Computed values

Within DFT-r2SCAN, CaCuMg14O16 (space group Pmmm) (T = 600 K) is found to have a phonon frequency at which cumulative κ_lat reaches 50% of the total of 70 cm-1 and a phonon frequency at which cumulative κ_lat reaches 90% of the total of 269 cm-1.